{"formula": "TaZrN2", "sg": "P-6", "xc": "MACE-MPA-0 (machine-learned potential)", "bulk modulus K [GPa]": 222}
{"formula": "GaB3N2P2", "sg": "P-6m2", "xc": "DFT-LDA", "bulk modulus K [GPa]": 89}
{"formula": "ordered RbSrCl1.5I1.5", "sg": "Pmmm", "xc": "rev-vdW-DF2", "bulk modulus K [GPa]": 18}
{"formula": "zinc-blende ZnO", "xc": "SevenNet-0 (machine-learned potential)", "bulk modulus K [GPa]": 129, "experiment": "ZnO (zincite, P63mc): bulk modulus = 142.6 GPa (single crystal, 298 K, adiabatic, constant electric field)"}
{"formula": "Ta2Nb4S15", "sg": "Cm", "xc": "SevenNet-l3i5 (machine-learned potential)", "bulk modulus K [GPa]": 37}
{"formula": "Ta6CN2", "sg": "P312", "xc": "SevenNet-0 (machine-learned potential)", "bulk modulus K [GPa]": 281}
{"formula": "SrPbO3", "sg": "Pm-3m", "xc": "DFT (PBE)", "bulk modulus K [GPa]": 102}
{"formula": "Cu2CdSnO4", "sg": "P312", "xc": "MACE-MPA-0 (machine-learned potential)", "bulk modulus K [GPa]": 102}
{"formula": "ZrMoN2", "sg": "P-3m1", "xc": "DFT (PBE)", "bulk modulus K [GPa]": 279}
{"formula": "In3PAs2", "sg": "I-4m2", "xc": "DFT (PBE)", "bulk modulus K [GPa]": 52}
{"formula": "GaAlNP", "sg": "P3m1", "xc": "PET-MAD-S 1.6 (machine-learned potential)", "bulk modulus K [GPa]": 123}
{"formula": "MgCdZnO3", "sg": "P3m1", "xc": "revPBE", "bulk modulus K [GPa]": 110}
{"formula": "B1 InN", "xc": "DFT (PBEsol)", "bulk modulus K [GPa]": 179, "experiment": "bulk modulus = 163 GPa (rock-salt, high-pressure phase, zero-pressure value, energy-dispersive XRD)"}
{"formula": "ordered Sc0.5Ga0.5N", "sg": "P3m1", "case": "pressurized to 5 GPa", "xc": "PET-OMat-S (machine-learned potential)", "bulk modulus K [GPa]": 163}
{"formula": "Ge2C", "sg": "Fd-3m", "xc": "DFT (PBE)", "bulk modulus K [GPa]": 60}
{"formula": "PbHgSe2", "sg": "R3m", "xc": "PBE+D3(BJ)", "bulk modulus K [GPa]": 24}